Within HSE06+D3(BJ), Ga2SeS (Cm) (remark: doubtful: it includes the strain energy of another functional's geometry) is found to have a ΔHf of -0.7 eV/atom.
Within rev-vdW-DF2, Na2InSbBr6 (R3) (remark: doubtful: it includes the strain energy of another functional's geometry) is found to have a ΔHf of -1.2 eV/atom.
Within HSE06+D3(BJ), TaSnS3Te (P3m1) is found to have a ΔHf of -0.6 eV/atom.
Within r²SCAN, Cd2Mg2ZnSe5 (R3m) is found to have a ΔHf of -1.0 eV/atom.
Cu3Zn2Sb (P-3m1) was studied in PBEsol, where its ΔHf equals 0.1 eV/atom.
Within SevenNet-l3i5+D3(BJ) (machine-learned potential), Ag2TeF6 (P-31m) is found to have a ΔHf of -1.6 eV/atom.
Mg3ZnSe2Te2 (Amm2) was studied in PET-OMAD-S (machine-learned potential), where its ΔHf equals -0.9 eV/atom.
Within r²SCAN, Ca2PtAu (P4/mmm) is found to have a ΔHf of -0.9 eV/atom.
Within PBEsol, Ti4TaIr3 (I4/mmm) is found to have a ΔHf of -0.7 eV/atom.
Within optB86b-vdW, MgTa2C (R3m) (remark: doubtful: it includes the strain energy of another functional's geometry) is found to have a ΔHf of -0.3 eV/atom.
Within r2SCAN+D3(BJ)-ATM, Li2InAlSe3S (Cm) is found to have a ΔHf of -1.2 eV/atom.
Zn2Ge2P3Sb (C2) was studied in PET-OMAD-S (machine-learned potential), where its ΔHf equals -0.1 eV/atom.
Ba2AuSb (Fm-3m) was studied in GAM, where its ΔHf equals -0.7 eV/atom.
Within HSE06, Au3AgCu2 (P4/mmm) is found to have a ΔHf of -0.1 eV/atom.
Within PBEsol, ZrSiP2 (Pm) is found to have a ΔHf of -0.9 eV/atom.
Within MS0, Cr3Mo2WB6 (C2) is found to have a ΔHf of -0.3 eV/atom.
Zr3Se2SH3Cl3 (Cm) was studied in r²SCAN (remark: doubtful: it includes the strain energy of another functional's geometry), where its ΔHf equals -1.5 eV/atom.
Within HSE06, NiAuAl2 (R3m) is found to have a ΔHf of -0.1 eV/atom.
LiScSn2O6 (R3) was studied in PBEsol, where its ΔHf equals -2.2 eV/atom.
Within r²SCAN, CdZnSe2 (I-42d) is found to have a ΔHf of -0.8 eV/atom.
Ni3AuIn8 (Pm-3m) was studied in PBEsol, where its ΔHf equals -0.2 eV/atom.
HfZr2Se3Te3 (P31m) was studied in HSE06+D3(BJ) (remark: doubtful: it includes the strain energy of another functional's geometry), where its ΔHf equals -1.3 eV/atom.
InGaNAs (Pmn21) was studied in r²SCAN, where its ΔHf equals -0.2 eV/atom.
Within rev-vdW-DF2, Lu2Pd2Si (Immm) (remark: doubtful: it includes the strain energy of another functional's geometry) is found to have a ΔHf of -0.8 eV/atom.